With TPSS, we obtain for BaSr2Ti3O9 (P-3m1) (remark: doubtful: it includes the strain energy of another functional's geometry) an energy of mixing from BaTiO3 and SrTiO3 in the Pm-3m structure of 4.692 meV/atom. Calculations on the rock-salt yttrium antimonide (001) surface (Fm-3m) (12.4-Å-thick slab) with revPBE yield a work function of 4.00 eV. Calculations on In4AsN3 (P-43m) with GGA-PBEsol yield a density of 6.568 g/cm³, a mean distance to the nearest neighbour of 2.251 Å, a lattice constant a of 5.262 Å and a mean distance from N to its 4 nearest neighbours of 2.217 Å. Calculations on the aluminum nitride (110) surface (Fm-3m) (17.2-Å-thick slab) with PET-OMat-S (machine-learned potential) yield a surface energy of 3.12 J/m2. With GGA-PBEsol, we obtain for the point defect Ir_Ru in rutile-type ruthenium dioxide (1 in every 8 substituted) a density of states within about 0.4 eV of the Fermi level of 0.595 states/eV per atom. Calculations on the tin disulfide (001) surface (Fd-3m) (10.6-Å-thick slab) with GGA-PBE yield a surface energy of 0.29 J/m2. Calculations on SrInAs (P3m1) with GGA-PBEsol yield an elastic constant C13 of 28.04 GPa, an elastic constant C33 of 49.50 GPa and an elastic constant C44 of 28.47 GPa. With GGA-PBEsol, we obtain for the ordered In0.5Ga0.25Al0.25P (010) surface (Cm) (8.0-Å-thick slab) a computed smallest direct gap of 1.838 eV. With r²SCAN, we obtain for a two-dimensional (2D) nanosheet of W2MoReSe4S4 a largest spin moment on one atom of 0.524 μB. With GGA-PBE, we obtain for Ta3B2 (P4/mbm) a lattice constant a of 6.206 Å, a lattice constant c of 3.299 Å, a density of 14.75 g/cm³, a mean distance to the nearest neighbour of 2.248 Å and a shortest distance between two atoms of 1.901 Å. When it is measured, a = 6.184 Å (U3Si2 type) and the density is 15 g/cm³ (X-ray). Calculations on the LiScS2 (11-20) surface (P-6m2) (17.4-Å-thick slab) with HSE03 yield an ionization potential of 5.46 eV. With LDA, we obtain for the (100) surface of Ti4O5 (I4/m) (6.6 Å film) a density of states within about 0.2 eV of the Fermi level of 0.390 states/eV per atom. With GGA-PBEsol, we obtain for a neutral Si vacancy (site 6 of 6) in Ge3Si3C (Cm) (28-atom cell, from the pure elements) a formation energy of 1.77 eV. Calculations on a sheet of CrNbS4 (Cm) (1 layer) with PET-OMat-S (machine-learned potential) (remark: doubtful: it includes the strain energy of another functional's geometry) yield a formation energy of -0.83 eV/atom. With revPBE, we obtain for Co2Au2In3Al3 (Pm) a density of states within about 0.4 eV of the Fermi level of 0.388 states/eV per atom. With GGA-PBEsol, we obtain for the point defect N_O (site 1 of 2) in ordered Hf0.5Zr0.5SiO4 (I-4) (1 in every 16 substituted) a net spin moment of the cell of 1 μB. With vdW-DF-cx, we obtain for 9R lithium (R-3m) a density of states within about 0.4 eV of the Fermi level of 0.444 states/eV per atom. Calculations on the point defect V_Se⁰ (site 2 of 4) in AgFeGa4Se8 (C2) (28-atom supercell, elemental reference states) with r²SCAN (remark: doubtful: it includes the strain energy of another functional's geometry) yield a formation energy of 1.84 eV. Calculations on the point defect Pb_Bi in bismuth telluride (R-3m) (dopant: Pb, 12.5%) with PBE+D3(BJ) yield a lattice constant a of 4.360 Å, a lattice constant c of 30.48 Å, a mean distance from the doped site to its 6 nearest neighbours of 3.191 Å and a change in volume per atom of -0.557 %. With PET-OMAD-S (machine-learned potential), we obtain for Pb3SSe2 (Immm) a volume of 27.5 Å³/atom. With GGA-PBE, we obtain for a (001) surface slab of NaHg (around 8 angstroms thick, outermost mercury swapped out for gallium) a computed band gap of 0.00 eV. With PET-OMAD-S (machine-learned potential), we obtain for the γ-aluminum hydride (100) surface (8.1-Å-thick slab) a surface energy of 0.73 J/m2. With LDA, we obtain for CdSnIBr3 (Cm) (remark: doubtful: it includes the strain energy of another functional's geometry) an energy of mixing from CdSnBr4 and CdSnI4 in the C2/m structure of 2.293 meV/atom. Calculations on a sheet of VPBr (P3m1) (2 layers) with optB88-vdW (remark: doubtful) yield a work function of 5.10 eV.